{"formula": "cubic MgTiRhGa", "sg": "F-43m, No. 216", "xc": "LDA", "theoretical bandgap energy [eV]": 0.75}